* yttrium(II) oxide (YO) in R-3m, rhombohedral, (01-12)-oriented surface: DFT (r2SCAN) work function 2.7 eV
* LuSnSbO6 in P312, trigonal: DFT (r2SCAN) lattice thermal conductivity along a at 300 K by the Boltzmann equation in r2SCAN 15.34 W/(m K), lattice thermal conductivity along b at 300 K by the Boltzmann equation in r2SCAN 15.34 W/(m K), lattice thermal conductivity along c at 300 K by the Boltzmann equation in r2SCAN 12.85 W/(m K), free path beyond which half of the heat is carried at 300 K by the Boltzmann equation in r2SCAN 77.2 nm, mean lattice thermal conductivity with one isotope of each element at 300 K by the Boltzmann equation in r2SCAN 14.64 W/(m K), share of the heat-carrying phonons' scattering that is by four-phonon collisions at 300 K by the Boltzmann equation in r2SCAN 3.0 %